Calculated properties

1. diamond cubic Si (Fd-3m, cubic), complex formed by a substitutional Al atom and a Ni interstitial defect (Al_Si–Ni_i), lowest-energy configuration for each charge state: DD-r²SCAN V_rel (q = -1, E_F = VBM) 9.1 Å3, relaxation volume in charge state -1 with the Fermi level at the conduction band minimum 11.8 Å3, minimum dE_f/dε over defect orientations for biaxial tensile strain in the (001) plane, q = -1, E_F at the VBM -75 meV/%, max. slope of formation energy vs. (001) biaxial tensile strain across orientational variants of the defect, q = -1, E_F = VBM -63 meV/%, dE_f/dε for uniaxial stress ∥ [110] (ε > 0 in tension, q = -1, E_F = E_VBM, min. over orientations) -47 meV/%, formation energy change per unit tensile strain under [110] uniaxial stress, highest value over orientations, q = -1, E_F at the valence band maximum -12 meV/%